r2SCAN+rVV10, with faces that a learned potential relaxed and DFT didn't predicts that tetragonal ZnSb2O6 (P42/mnm) has a nanoparticle formation energy ΔEf at a size of 5 nm, using slab models relaxed only with a machine-learned interatomic potential of -1.529 eV/atom.

r2SCAN+rVV10, with faces that a learned potential relaxed and DFT didn't predicts that tetragonal In4SbSe3 (I4/mmm) (face: (0 0 1)) has a nanoparticle formation energy ΔEf at a size of 5 nm, using slab models relaxed only with a machine-learned interatomic potential of -0.388 eV/atom.

r2SCAN+rVV10, with faces that a learned potential relaxed and DFT didn't predicts that zinc-blende InP (F-43m) (face: (3 2 0)) has a nanoparticle formation energy ΔEf at a size of 5 nm, using slab models relaxed only with a machine-learned interatomic potential of -0.164 eV/atom.

r2SCAN, with faces that a learned potential relaxed and DFT didn't gives NiCO3 (R-3c) (face: (1 0 0)) a nanoparticle formation energy ΔEf at a size of 5 nm, using slab models relaxed only with a machine-learned interatomic potential of -1.344 eV/atom.

r2SCAN+rVV10, with faces that a learned potential relaxed and DFT didn't predicts that guanajuatite (Bi2Se3) has a nanoparticle formation energy ΔEf at a size of 5 nm, using slab models relaxed only with a machine-learned interatomic potential of -0.341 eV/atom.

r2SCAN+U, with faces that a learned potential relaxed and DFT didn't predicts that MnBO3 (C2/c) has a nanoparticle formation energy ΔEf at a size of 5 nm, using slab models relaxed only with a machine-learned interatomic potential of -2.275 eV/atom.

r2SCAN, with faces that a learned potential relaxed and DFT didn't predicts that triclinic MnAu3(IO3)6 (P-1) has a nanoparticle formation energy ΔEf at a size of 5 nm, using slab models relaxed only with a machine-learned interatomic potential of -0.256 eV/atom.

r2SCAN, with faces that a learned potential relaxed and DFT didn't gives orthorhombic ScPd12B6 (Cmc21) a nanoparticle formation energy ΔEf at a size of 5 nm, using slab models relaxed only with a machine-learned interatomic potential of -0.078 eV/atom.

r2SCAN, with faces that a learned potential relaxed and DFT didn't predicts that YInO3 (P63cm) has a nanoparticle formation energy ΔEf at a size of 5 nm, using slab models relaxed only with a machine-learned interatomic potential of -2.695 eV/atom.

r2SCAN+rVV10, with faces that a learned potential relaxed and DFT didn't gives PdTe (P42/m) (face: (0 0 1)) a nanoparticle formation energy ΔEf at a size of 5 nm, using slab models relaxed only with a machine-learned interatomic potential of -0.160 eV/atom.

r2SCAN+rVV10, with faces that a learned potential relaxed and DFT didn't gives monoclinic SrGa2As2 (P2/m) a nanoparticle formation energy ΔEf at a size of 5 nm, using slab models relaxed only with a machine-learned interatomic potential of -0.655 eV/atom.

r2SCAN, with faces that a learned potential relaxed and DFT didn't gives Mg2GeO4 (Fd-3m) a nanoparticle formation energy ΔEf at a size of 5 nm, using slab models relaxed only with a machine-learned interatomic potential of -2.423 eV/atom.

r2SCAN, with faces that a learned potential relaxed and DFT didn't gives monoclinic Ba8IrO2 (C2/m) a nanoparticle formation energy ΔEf at a size of 5 nm, using slab models relaxed only with a machine-learned interatomic potential of -0.962 eV/atom.

r2SCAN, with faces that a learned potential relaxed and DFT didn't gives Al2HfO5 (Cmcm) a nanoparticle formation energy ΔEf at a size of 5 nm, using slab models relaxed only with a machine-learned interatomic potential of -3.269 eV/atom.

r2SCAN+rVV10, with faces that a learned potential relaxed and DFT didn't gives Sr5In2Bi6 (Pbam) a nanoparticle formation energy ΔEf at a size of 5 nm, using slab models relaxed only with a machine-learned interatomic potential of -0.700 eV/atom.

r2SCAN+U, with faces that a learned potential relaxed and DFT didn't predicts that rhombohedral CeNi(BO3)2 (R-3) has a nanoparticle formation energy ΔEf at a size of 5 nm, using slab models relaxed only with a machine-learned interatomic potential of -2.605 eV/atom.

r2SCAN, with faces that a learned potential relaxed and DFT didn't gives Hf6Co16Si7 (Fm-3m) a nanoparticle formation energy ΔEf at a size of 5 nm, using slab models relaxed only with a machine-learned interatomic potential of -0.340 eV/atom.

r2SCAN+rVV10, with faces that a learned potential relaxed and DFT didn't predicts that orthorhombic ZrSnTe4 (Cmc21) has a nanoparticle formation energy ΔEf at a size of 5 nm, using slab models relaxed only with a machine-learned interatomic potential of -0.541 eV/atom.

r2SCAN, with faces that a learned potential relaxed and DFT didn't predicts that hexagonal TiAuAl (P63/mmc) has a nanoparticle formation energy ΔEf at a size of 5 nm, using slab models relaxed only with a machine-learned interatomic potential of -0.312 eV/atom.

r2SCAN, with faces that a learned potential relaxed and DFT didn't gives tetragonal ScV2O4 (I41/amd) (face: (0 0 1)) a nanoparticle formation energy ΔEf at a size of 5 nm, using slab models relaxed only with a machine-learned interatomic potential of -2.820 eV/atom.

r2SCAN, with faces that a learned potential relaxed and DFT didn't predicts that triclinic BiMoO4 (P-1) has a nanoparticle formation energy ΔEf at a size of 5 nm, using slab models relaxed only with a machine-learned interatomic potential of -1.702 eV/atom.

r2SCAN+rVV10, with faces that a learned potential relaxed and DFT didn't predicts that hexagonal ScPtSn (P-62c) has a nanoparticle formation energy ΔEf at a size of 5 nm, using slab models relaxed only with a machine-learned interatomic potential of -0.858 eV/atom.

r2SCAN, with faces that a learned potential relaxed and DFT didn't gives CaSnSiO5 (C2/c) a nanoparticle formation energy ΔEf at a size of 5 nm, using slab models relaxed only with a machine-learned interatomic potential of -2.608 eV/atom.

r2SCAN, with faces that a learned potential relaxed and DFT didn't gives tetragonal ordered Hf0.5Ti1.5Sb (I4mm) a nanoparticle formation energy ΔEf at a size of 5 nm, using slab models relaxed only with a machine-learned interatomic potential of -0.296 eV/atom.